First-principles data

DFT-r2SCAN run on tetragonal BaAg2Sn2 (space group I4/mmm, no. 139) finished: G-modulus = 19 GPa, Young's modulus = 50 GPa
DFT-r2SCAN run on tetragonal Hf2Fe2In (space group P4/mbm, no. 127) finished: G-modulus = 60.3 GPa, Young's modulus = 155 GPa
DFT-r2SCAN run on tetragonal Ru2TiSb (space group I4/mmm, no. 139) finished: G-modulus = 100 GPa, Young's modulus = 261 GPa
DFT-PBE run on ScTiBe4 (space group F-43m) finished: G-modulus = 78 GPa, Young's modulus = 187 GPa
DFT-PBE run on rutile NbO2 (space group P42/mnm, no. 136) finished: G-modulus = 98 GPa, Young's modulus = 259 GPa [experimental value: NbO2 (tetragonal, I41/a): shear modulus = 97.7 GPa (298 K, Hill average from single-crystal constants, ultrasonic pulse)]
r²SCAN+rVV10 run on CuGaGeTe4 (space group I-4) finished: G-modulus = 24 GPa, Young's modulus = 60 GPa
r²SCAN+rVV10 run on tetragonal Tl2HgTe4 (space group I-4, no. 82) finished: G-modulus = 13 GPa, Young's modulus = 33 GPa
r²SCAN+U run on cubic SrMnO3 finished: G-modulus = 128.6 GPa, Young's modulus = 314 GPa
DFT-r2SCAN run on rhombohedral GdZrN2 (space group R-3m, no. 166) finished: G-modulus = 148 GPa, Young's modulus = 359 GPa
r²SCAN+U run on tetragonal LaCe2I2Br5 (space group I4/mmm, no. 139) finished: G-modulus = 15 GPa, Young's modulus = 40 GPa
DFT-r2SCAN run on tetragonal V2Ru4SiAs (space group P4/mmm, no. 123) finished: G-modulus = 123 GPa, Young's modulus = 317 GPa
r²SCAN+rVV10 run on Ag2PdO2 (space group Immm) finished: G-modulus = 21 GPa, Young's modulus = 61 GPa